zinc blende AlN with Ca on 4.17% of the cation sites and V on 2.08% of the cation sites, stress-free, one quasi-random Al45Ca2VN48 cell by DFT (LDA) (remark: the same calculation in HSE06 missed its lab check) → calculated bandgap (counting any defect levels) 0.7 eV